Calculations on the reaction B-O-H* + TiCl4 → B-O-TiCl3* + HCl (next cycle's ligand exchange; following O-H* + BCl3 → O-BCl2* + HCl and then O-BCl2* + H2O → O-BCl(OH)* + HCl and then O-BCl(OH)* + H2O → O-B(OH)2* + HCl; the grafted B is bonded to one O of the surface) on (101)-oriented alpha-cristobalite SiO₂ with a silanol number of 4.9 OH/nm2 (all single silanols) (simulation cell of area 1.63 nm²) with RPBE//r2SCAN+rVV10 (remark: not checked against measurements) yield an adsorption energy before reaction (negative if bound) of 0.52 eV, a reaction energy (from the separated reactants to the separated products) of 0.69 eV, a reaction energy (from the separated reactants to the separated products, at the best site found) of 0.60 eV, a reaction energy (from the separated reactants to the adsorbed products, before desorption) of 0.98 eV and a desorption energy of the gaseous product of -0.29 eV.